First-principles data

Q: What does DFT-HSE06 give for HfRb4S4 [I-42m, tetragonal] (P = 2 GPa)?
A: The change in cell volume is -19.74 %.

Q: What does DFT-r2SCAN give for AlRuZr4C2 [P-6m2, hexagonal] (P = 12 GPa)?
A: The change in cell volume is -6.726 %.

Task: estimate the DFT-HSE06 result for Al5InAs3P3 [P3m1, trigonal] (P = 1.5 GPa).
Answer: change in cell volume -1.809 %

Q: What does DFT-r2SCAN give for Lu4SrBa2O9 [R32, rhombohedral] (P = 5 GPa)?
A: The change in cell volume is -3.790 %.

Q: What does DFT-r2SCAN give for Mo5TiGe2 [P-4m2, tetragonal] (P = 12 GPa)?
A: The change in cell volume is -4.540 %.

Q: What does DFT-r2SCAN give for Bi2Si3O9 [P63/m, hexagonal] (P = 8 GPa)?
A: The change in cell volume is -8.956 %.

Task: estimate the DFT-r2SCAN result for Pb4Sn5Si3 [P3m1, trigonal] (P = 2 GPa).
Answer: change in cell volume -4.152 %

Task: estimate the DFT-r2SCAN result for BiBaF6 [R-3m, rhombohedral] (P = 2 GPa).
Answer: change in cell volume -3.247 %